Calculated properties

DFT-LDA run on (111) SrTiO3/SrHfO3 perovskite SL, alternating layers 1 and 1 cation planes thick, mechanically free (remark: not checked against measurements) finished: E − 0.5 E(perovskite SrTiO3) − 0.5 E(perovskite SrHfO3) = 68.6 meV per formula unit